TM run on ScAl₅B₂N₈ (P3m1) finished: cell volume per atom = 9.8 Å³/atom
HSE06 run on AgInSn (C2/m), -1% uniaxial strain along [001] (remark: doubtful: it relaxed to a cell whose proportions differ from the given one's by over 8%) finished: cell volume per atom = 24.9 Å³/atom